First-principles data

According to HSEsol, Y3BiO4SeS [Amm2, #38] (remark: doubtful: it includes the strain energy of another functional's geometry) has a mixing enthalpy with respect to Amm2 Y3BiO4Se2 and Amm2 Y3BiO4S2 of 2.810 meV/atom.